First-principles data

Tl4SiO4 [P213] / r2SCAN meta-GGA / E_f: -1.51 eV atom⁻¹
Mn₃Li₈Si₄O₁₅ [Cm] / r2SCAN+U (remark: the magnetic order is undecided) / energy advantage of parallel spin alignment over the best alternative arrangement: -174 meV per magnetic atom
Ca3CSe [Pnma] / r2SCAN meta-GGA / calculated electronic band gap: 0.16 eV
ordered Ba₀.₅Ca₀.₅S [P-3m1] / r2SCAN meta-GGA / calculated density: 3.60 g/cm³ / energy relative to the most stable decomposition products: 58 meV per atom / energy of cohesion: 4.89 eV atom⁻¹
Re₂Ba₃O₇ [Cmcm] / HSE06 hybrid DFT / magnetic moment per atom: 0.00 μB/atom
Cd₄AsPBr₂ [I-42m] / AFQMC on cohesion (with the RPA's size correction) / AFQMC atomization energy per atom: 2.16 eV atom⁻¹ / fraction of the cohesive energy due to electron correlation: 47 %
Zn₂AgBSe₄ [I-42m] / r2SCAN+rVV10 / E_f: -0.48 eV atom⁻¹
MoTi₅C₂N₄ [R3m] / the RPA on the bulk modulus (on r2SCAN's orbitals) / bulk modulus K calculated within the RPA: 292 GPa
Ag2ZnSb [Pnma] / r2SCAN+rVV10 / cell volume per atom: 19.2 A^3/atom
SnZnV₆ [Pmm2], treated as non-magnetic / r2SCAN meta-GGA / cell volume per atom: 14.4 A^3/atom
PdCoSr₂As₂ [P-6m2] / DFT (PBEsol) / E_f: -0.74 eV atom⁻¹
Cd₃Tl₂Te₄ [Pm], treated as non-magnetic / r2SCAN+rVV10 / modulus of rigidity: 10.9 GPa / Young's modulus of elasticity: 29.6 GPa
TiTa2Co9 [P-3m1], (20-21) surface / r2SCAN meta-GGA / E_surf: 2.52 J m⁻²
CdK₄AsP [I4mm] / r2SCAN meta-GGA / cell volume per atom: 33.9 A^3/atom
FeGeF7 [Imma] / r2SCAN+U+rVV10 / calculated density: 3.71 g/cm³ / energy relative to the most stable decomposition products: 1 meV per atom
VCr₂Ga₂O₈ [C2/m] / r2SCAN+U / E_f: -2.33 eV atom⁻¹
NaTlBr4 [P212121], (111) surface / r2SCAN+rVV10 (remark: perhaps lowered by a distortion) / E_surf: 0.19 J m⁻²
OsTcB₄ [P-6m2] / r2SCAN meta-GGA / calculated density: 10.24 g/cm³ / energy relative to the most stable decomposition products: -33 meV per atom / energy of cohesion: 6.91 eV atom⁻¹ / total density of states (TDOS) at E_F: 0.14 per eV per atom
Y2GaP3 [I4/mmm] / r2SCAN+rVV10 / E_f: -1.09 eV atom⁻¹
Cu5GaO3S [Cmc21] / r2SCAN+rVV10 / magnetic moment per atom: 0.00 μB/atom
thiospinel Ti₂MgS₄ / r2SCAN meta-GGA / modulus of rigidity: 29 GPa / Young's modulus of elasticity: 77 GPa
TiMnN [P4/nmm] / r2SCAN meta-GGA / modulus of rigidity: 103 GPa / Young's modulus of elasticity: 250 GPa
PtZr₄Si₄ [C2/m] / r2SCAN meta-GGA / modulus of rigidity: 82 GPa / Young's modulus of elasticity: 209 GPa
FeBiO₃ [Cc] / HSE06 hybrid DFT / average altermagnetic spin splitting (HSE06): 0.035 eV
ZrRhSbSe₅ [Pnma] / r2SCAN+rVV10 / E_f: -0.85 eV atom⁻¹
Mn₃MoC [P-4m2] / r2SCAN meta-GGA / cell volume per atom: 11.9 A^3/atom
SnTiO₂ [P2₁] / r2SCAN+U+rVV10 / E_f: -2.42 eV atom⁻¹
Li4AlBO2N2 [Pmmn], (111) surface / r2SCAN meta-GGA / E_surf: 0.99 J m⁻²
SnAg₃K₄F₁₄ [R-3m] / r2SCAN, by a search for non-collinear orders / total magnetic moment allowing for noncollinear order: 0.00 μB per formula unit
GeIrF₈ [P-1] / r2SCAN+rVV10 / calculated density: 5.84 g/cm³ / energy relative to the most stable decomposition products: 31 meV per atom / energy of cohesion: 3.93 eV atom⁻¹
BiSnF5 [C2] / r2SCAN+rVV10 / calculated density: 6.67 g/cm³ / energy relative to the most stable decomposition products: 34 meV per atom / energy of cohesion: 4.03 eV atom⁻¹
VGe [P2₁3] / r2SCAN meta-GGA / magnetic moment per atom: 0.00 μB/atom